First-principles data

compound & case & method & remark & quadrupole coupling C_Q of ⁶⁷Zn [MHz] & field-gradient asymmetry η \\
\hline
amorphous InGaZnO4 of low density (5.53 g/cm³) & Zn atom (bonded to 4 O; 3.46 Å from the defect) at an O vacancy (charge +2; the missing O was bonded to 1 Ga and 3 Zn; nearest metals Ga at 2.3 Å, Zn at 2.6 Å, Zn at 3.1 Å, Zn at 3.5 Å and Ga at 3.6 Å) & DFT (r2SCAN) & such values missed their lab check; a learned potential made the glass; the sign means little, as η is near 1 & -25.9 & 0.98 \\